YNiB2 (Amm2), +0.75% strain applied along the [100] axis; hybrid DFT (HSE06); density of states within about 0.2 eV of the Fermi energy 0.345 states/eV per atom; average electron speed at the Fermi level 4.029 10⁵ m/s; energy relative to the unstrained structure 0.463 meV per atom; uniaxial stress (tension positive) 1.346 GPa
Au2CuPd2Sn (R3m), at the lattice parameters of Au2CuIn2Sn; hybrid DFT (HSE06) (remark: doubtful: a control may not isolate what it is meant to, or may not be quite as described); density of states within about 0.2 eV of the Fermi energy 0.339 states/eV per atom
Au2Si (Cmc21); optB88-vdW; density of states within about 0.2 eV of the Fermi energy 0.132 states/eV per atom
Y2S (P63mc), at the lattice parameters of Sc2S; rMS-RPBEl; density of states within about 0.2 eV of the Fermi energy 0.572 states/eV per atom
ordered Sn0.5Si1.5GeC (Pmm2); DFT (PBEsol); density of states within about 0.2 eV of the Fermi energy 0.299 states/eV per atom
MgHf2Ti (P4/mmm); hybrid DFT (HSE06); density of states within about 0.2 eV of the Fermi energy 0.582 states/eV per atom; average electron speed at the Fermi level 2.970 10⁵ m/s
Ag2AuIn (P4/mmm); HISS; density of states within about 0.2 eV of the Fermi energy 0.212 states/eV per atom; average electron speed at the Fermi level 15.03 10⁵ m/s; VRH shear modulus G 17.93 GPa; Hill-averaged Young's modulus 50.70 GPa; elastic stiffness coefficient c11 110.5 GPa; elastic stiffness coefficient c12 106.4 GPa
ErZnAsO (R-3m), at the lattice parameters of LaZnAsO; DFT (r2SCAN); density of states within about 0.2 eV of the Fermi energy 1.388 states/eV per atom; spin polarization near the Fermi level -95.03 %; maximum spin magnetic moment on a single atom 2.837 μ_B
ThSi2-type yttrium disilicide, (001)-plane biaxial strain: +1%; DFT (r2SCAN); density of states within about 0.2 eV of the Fermi energy 0.429 states/eV per atom; energy relative to the unstrained structure 1.056 meV per atom; average of the two in-plane principal stresses (tension taken as positive) 0.710 GPa
Hf4C3N (Pm-3m); rev-vdW-DF2; density of states within about 0.2 eV of the Fermi energy 0.176 states/eV per atom
LaIrGa3 (I4mm), at the lattice parameters of LaNiGa3; DFT (PBEsol); density of states within about 0.2 eV of the Fermi energy 0.545 states/eV per atom
ordered TiS0.5Se0.5Te (P3m1); rVV10; density of states within about 0.2 eV of the Fermi energy 0.743 states/eV per atom
Ta2MoN3 (R32), +1% strain applied along the [0001] axis; HISS; density of states within about 0.2 eV of the Fermi energy 0.308 states/eV per atom; energy relative to the unstrained structure 2.641 meV per atom; uniaxial stress (tension positive) 7.914 GPa
Ti4MoCu3 (P4/mmm); DFT (r2SCAN); density of states within about 0.2 eV of the Fermi energy 0.746 states/eV per atom; spin polarization near the Fermi level -2.16 %; maximum spin magnetic moment on a single atom 0.712 μ_B
HgZnGe2Bi4 (I-4); DFT (r2SCAN); density of states within about 0.2 eV of the Fermi energy 0.109 states/eV per atom
WHfS4 (P-6m2); r2SCAN+D3(BJ); density of states within about 0.2 eV of the Fermi energy 0.201 states/eV per atom
In2GaAsP2 (Cm); DFT (PBEsol); density of states within about 0.2 eV of the Fermi energy 0.245 states/eV per atom; VRH shear modulus G 22.54 GPa; Hill-averaged Young's modulus 58.08 GPa; Voigt-Reuss-Hill Poisson ratio ν_VRH 0.289; longitudinal wave speed cL in a polycrystal 3.734 km s⁻¹; S-wave velocity of the polycrystalline material 2.035 km s⁻¹
Cr4Ru (I4/m), +2% biaxial strain in the (001) plane, other dimensions held; WC; density of states within about 0.2 eV of the Fermi energy 1.218 states/eV per atom
Cd2InN (R-3m); HSE03; density of states within about 0.2 eV of the Fermi energy 0.265 states/eV per atom; average electron speed at the Fermi level 6.609 10⁵ m/s
ordered W0.75Mo0.25 (Pm-3n); DFT (r2SCAN) (remark: doubtful); density of states within about 0.2 eV of the Fermi energy 0.383 states/eV per atom
MoTa3Nb2C3 (P3m1); hybrid DFT (HSE06) (remark: doubtful); density of states within about 0.2 eV of the Fermi energy 0.276 states/eV per atom
Sr4Zn (Pm-3m), on the lattice of Sr4Ag; MS2 (remark: doubtful); density of states within about 0.2 eV of the Fermi energy 1.599 states/eV per atom
MnRuPdAl (F-43m), on the lattice of MnRuNiAl; WC; density of states within about 0.2 eV of the Fermi energy 0.529 states/eV per atom; average electron speed at the Fermi level 1.788 10⁵ m/s; spin polarization near the Fermi level 77.84 %; maximum spin magnetic moment on a single atom 3.194 μ_B
SnReS3Se (P3m1); vdW-DF-cx; density of states within about 0.2 eV of the Fermi energy 0.405 states/eV per atom
Hf2TaW2N5 (P3m1); DFT (r2SCAN); density of states within about 0.2 eV of the Fermi energy 0.298 states/eV per atom
Ta3W5 (Im-3m); hybrid DFT (HSE06); density of states within about 0.2 eV of the Fermi energy 0.504 states/eV per atom
CuAuSn (I4/mmm); hybrid DFT (HSE06); density of states within about 0.2 eV of the Fermi energy 0.252 states/eV per atom
ZrMo2N (P4/nmm); LDA+SOC; density of states within about 0.2 eV of the Fermi energy 0.543 states/eV per atom
Cd2Zr2Zn (I4/mmm); DFT (r2SCAN); density of states within about 0.2 eV of the Fermi energy 0.673 states/eV per atom; unscreened plasma energy averaged over polarisation directions 4.293 eV; ωp (basal plane) 4.911 eV; Drude plasma energy ħω_p along the c axis 2.655 eV; direction-averaged resistivity scaling figure of merit (ρ0λ) 14.45 10⁻¹⁶ Ω m²; basal-plane ρλ 10.83 10⁻¹⁶ Ω m²
InAuSb2 (Cmmm); TM; density of states within about 0.2 eV of the Fermi energy 0.508 states/eV per atom
TaCo3 (I4/mmm); DFT (PBEsol); density of states within about 0.2 eV of the Fermi energy 1.093 states/eV per atom; average electron speed at the Fermi level 2.400 10⁵ m/s; spin polarization near the Fermi level -31.54 %; maximum spin magnetic moment on a single atom 0.895 μ_B
AuAg2Zn (I4/mmm); optB88-vdW; density of states within about 0.2 eV of the Fermi energy 0.281 states/eV per atom; average electron speed at the Fermi level 12.71 10⁵ m/s